Computed values

Q: What does DFT-r2SCAN give for the (110) surface of HfRhCuSn (F-43m) (ending in HfRhCuSn over HfRhCuSn)?
A: The work function is 4.35 eV.

Task: estimate the DFT-r2SCAN result for a (11-21) slab of Er1 Pd1 Tl1 (P-62m) (terminated by half a layer of Pd, with Tl beneath).
Answer: work function 3.95 eV

Q: What does r²SCAN with HSE06 band edges give for Li on Mg's site in akimotoite (MgSiO3) (R-3) (remark: further charges may be stable)?
A: The unpaired electrons (charge 0) is 1 and the unpaired electrons (charge -1) is 0.00.

Q: What does r²SCAN with HSE06 band edges give for Si on As's site in NH4ScAs2O7 (P21/c) (site 4e at 0.13 0.59 0.83) (remark: The perfect crystal gains by a distortion that a defect or a carrier set off in another calculation, so it is probably unstable at 0 K, and these numbers are for the undistorted form)?
A: The unpaired electrons (charge +1) is 0.00, the unpaired electrons (charge 0) is 1 and the unpaired electrons (charge -1) is 0.00.

Q: What does DFT-r2SCAN give for a (310) slab of P3 Ti4 (I-43d) (P-terminated, with Ti beneath and, on the other side, Ti-terminated, with TiP2 beneath)?
A: The mean surface energy is 1.57 J/m² and the mean tensile surface stress averaged over directions is 1.9 N/m.

Q: What does r²SCAN with HSE06 band edges give for a V(Al) center in MgAl2O4 (magnesium aluminium oxide) (Cmcm)?
A: The transition level above valence band (-2/-3) is 2.94 eV and the transition level below conduction band (-2/-3) is 4.18 eV.

Task: estimate the DFT-HSE06 result for the S(As)-N(As) associate in zinc-blende gallium monoarsenide (F-43m).
Answer: binding energy (positive if they attract) (N_As(0) + S_As(+1) → N_As–S_As(+1)) 0.00 eV

Task: estimate the r²SCAN with HSE06 band edges result for interstitial H in CaGe2O5 (P-1) (in the growth that favours it most).
Answer: formation energy with Fermi level at valence band top (charge +1) -1.98 eV and formation energy with Fermi level at valence band top (charge -1) 6.28 eV

Q: What does r²SCAN+rVV10 with HSE06 band edges give for a Mg(Tb) center in Al1 Se5 Sr2 Tb1 (Cmc21)?
A: The zero phonon line (electron capture at charge 0) is 1.99 eV, the relaxation energy (electron capture at charge 0) is 0.56 eV, the mean phonon energy (electron capture at charge 0) is 19 meV, the lower bound on the Huang Rhys factor (electron capture at charge 0) is 29.5, the classical barrier to nonradiative capture (electron capture at charge 0) is 0.93 eV and the emission peak if radiative (electron capture at charge 0) is 1.44 eV.

Q: What does RPA+ on HSE06's orbitals give for Ni(i) diffusion in zircon-type ZrSiO4 (q = +2, unpaired electrons: 2) (remark: this method missed its lab check)?
A: The migration barrier (along [0 0 1]) is 0.76 eV.

Q: What does r²SCAN+rVV10 with HSE06 band edges give for a Pr(i) center in PrOBr (praseodymium oxide bromide) (P4/nmm)?
A: The unpaired electrons outside 4f shells (charge +3) is 0.00, the unpaired electrons outside 4f shells (charge +2) is 1, the unpaired electrons outside 4f shells (charge -1) is 2 and the unpaired electrons outside 4f shells (charge -2) is 1.

Task: estimate the r²SCAN with HSE06 band edges result for Li on Zn's site in defect chalcopyrite ZnGa2Se4 (I-4) (remark: further charges may be stable).
Answer: transition level above valence band (0/-1) 0.42 eV and transition level below conduction band (0/-1) 2.10 eV